Computed values

1. Mg7Au2In (I4/mmm), neutral In vacancy, 50-atom cell: DFT (PBEsol) mean density of states in a window of roughly ±0.4 eV centred on EF 0.386 states/eV per atom
2. Ba2N (dibarium nitride) (R-3m, No. 166), (11-20) facet, 7.9 Å film: DFT (PBEsol) specific surface energy 0.3 J/m²
3. Ga6Te4SeS (Cm, No. 8), 2D sheet, 1 layer: rVV10 E_form -0.3 eV/atom
4. Co2Pd (P-62m), (10-10) surface, 11.7 Å film: hybrid DFT (HSE06) (remark: doubtful: the cells may be in different spin or electronic states, so their differences needn't come from the stated change) mean density of states in a window of roughly ±0.2 eV centred on EF 0.231 states/eV per atom, spin polarisation of the electronic states near the Fermi level -8.93 %, maximum local spin moment 2.276 μB
5. In3GaP3As (Amm2), neutral Ga-on-As antisite, 32-atom cell: WC (remark: doubtful) total spin magnetic moment of the cell 0.393 μB, maximum local spin moment 0.035 μB
6. VTe5, sheet: BEEF-vdW mean density of states in a window of roughly ±0.4 eV centred on EF 0.344 states/eV per atom, spin polarisation of the electronic states near the Fermi level 41.35 %, maximum local spin moment 1.269 μB
7. ordered Cs0.5Rb1.5TlCl5 (Pmm2, No. 25): hybrid DFT (HSE06) density 3.277 g/cm^3, average nearest-neighbor distance 2.768 Å, a-axis lattice constant 7.816 Å, length of lattice vector b 7.805 Å, c lattice constant 9.575 Å, average distance from Cs to its 10 nearest neighbors 3.752 Å
8. Rb2ZrCl4Br2 (I4/m, No. 87): hybrid DFT (HSE06) a-axis lattice constant 7.427 Å, c lattice constant 10.85 Å, density 3.127 g/cm^3, average nearest-neighbor distance 2.726 Å, minimum distance between any two atoms 2.459 Å
9. antiferroelectric potassium cyanide(001) slab, 21.1 Å film: DFT-LDA ionization potential (IP) 6.4 eV
10. Sr2Cu (C2/m), (010) surface, 8.6 Å film: DFT (r2SCAN) mean density of states in a window of roughly ±0.2 eV centred on EF 0.931 states/eV per atom
11. Zn2In3 (P63/mmc, No. 194), substitutional aluminum impurity at the indium site (AlIn) (10-fold site), 1 in 18: hybrid DFT (HSE06) mean density of states in a window of roughly ±0.4 eV centred on EF 0.333 states/eV per atom
12. TiSiO4 (titanium orthosilicate) (P-421m, No. 113), (001) facet, 17.1 Å film: DFT (PBEsol) specific surface energy 2.2 J/m²
13. L12 Fe3Ge, substitutional niobium impurity at the iron site (NbFe), 1 in 24: DFT (r2SCAN) a-axis lattice constant 3.689 Å, mean dopant-site bond length (CN = 12) 2.678 Å, change in cell volume per atom 1.810 %
14. YZr4N4 (I4/m, No. 87): DFT (PBEsol) mean density of states in a window of roughly ±0.2 eV centred on EF 0.342 states/eV per atom, VRH shear modulus G 130.0 GPa, E_VRH 321.6 GPa, C11 375.9 GPa, C12 109.2 GPa, C13 100.9 GPa
15. CoCuSn4(101) slab (P4/mmm, No. 123), 7.2 Å film: HSE12s (remark: doubtful: it includes the strain energy of another functional's geometry) specific surface energy 0.6 J/m²
16. CaSn2Te3 (P-3m1), (11-20) surface, 11.1 Å film: DFT-LDA ionization potential (IP) 4.5 eV
17. Ni5Ge (Cmmm, No. 65): hybrid DFT (HSE06) (remark: doubtful: it includes the strain energy of another functional's geometry) E_form -0.2 eV/atom
18. TmHg (Pm-3m): optPBE-vdW magnetization M 0.6 Bohr magnetons per atom
19. Ta4WC5, (100) film, about 14 Å thick ({211} on the underlying cubic axes), with V for the outermost Ta: DFT (r2SCAN) magnetization M 0.1 Bohr magnetons per atom
20. ordered Mg0.25Cd0.25Hg0.5Se (I-42m, No. 121), substitutional silver impurity at the cadmium site (AgCd), 1 in 4: DFT (r2SCAN) ΔE_sub 2.0 eV
21. cubic cobalt diselenide (Pa-3, No. 205): DFT (PBEsol) calculated energy gap 0.0 eV; vs lab value: band gap = 0 eV (pyrite, a metal, no gap)
22. TiMo2AlC2 (P63/mmc): PET-OMat-S (machine-learned potential) VRH shear modulus G 125.9 GPa, E_VRH 315.0 GPa, C11 368.8 GPa, C12 115.7 GPa, C13 144.2 GPa, C33 350.4 GPa
23. Hf3RhCo2 (Cmmm), (100) surface, 6.7 Å film: DFT (r2SCAN) mean density of states in a window of roughly ±0.2 eV centred on EF 0.629 states/eV per atom
24. SrInGeH (P3m1, No. 156): hybrid DFT (HSE06) calculated largest spacing between adjacent energy levels near the Fermi level 0.938 eV, calculated electronic gap between occupied and empty levels 0.938 eV